HSE run on As dangling bond (backed by two Ga and one As) with O in place of the As near the interface of Al2O3 on As-terminated GaAs(001), in the GaAs layer, 1.2 Å from its lower arsenic-terminated (001) boundary with Al₂O₃ (interface 2) (remark: one site in one model; not checked against measurements) finished: passivation reaction energy (negative if exothermic) exchanging atoms with O2 molecules and grey As (Fermi level at mid-gap of GaAs) = -0.65 eV